When Mn2ZrTiO6 in R3 (+0.75% biaxial strain in the (0001) plane) is calculated with SevenNet-0 (machine-learned potential), the average volume per atom is 12.1 Å^3/atom.
We ran AM05 on Ge₃Si₅ in Pmm2, #25 (remark: without LO-TO splitting) and found that its top zone-centre optical mode is 486 cm-1.
When Hf₃ZrCP₃ in Amm2, #38 is calculated with GGA-PBE, the ΔE_f is -1.15 eV/atom.
We ran DFT-LDA on GeSi₂N₄ in R3m, #160 (+1.2% biaxial strain in the (11-20) plane) and found that its a is 5.596 Å, its unit-cell edge length c is 13.83 Å, its ρ is 4.950 g cm⁻³, its mean NN distance is 1.847 Å, its d_min(N–first shell) is 1.790 Å and its longest N bond length in the first coordination shell is 1.977 Å.
When CsRbCd₂F₆ (cesium rubidium cadmium fluoride) in Fm-3m, #225 (+2% uniaxial strain along [111]) is calculated with GGA-PBE, the average volume per atom is 18.7 Å^3/atom.
We ran DFT-LDA on intermetallic Fe₃CoNi₈ in P2/m, #10 (+3% biaxial strain in the (010) plane, other dimensions held) and found that its magnetization M is 1.23 μ_B/atom.
We ran MACE-MPA-0 (machine-learned potential) on L12 LuAl3 in Pm-3m and found that its lowest zone-center optical phonon frequency (negative if imaginary) is 168.5 cm-1.
When K3MoF6 in Fm-3m (at 15 GPa) is calculated with GGA-PBEsol, the a is 8.368 Å, the ρ is 3.710 g cm⁻³ and the mean NN distance is 2.191 Å. Experimentally, K3MoF6 ((NH4)3FeF6 type, Fm-3m) at ambient pressure has a = 8.784 Å (single crystal, X-ray diffraction) and a density of 3.23 g/cm³.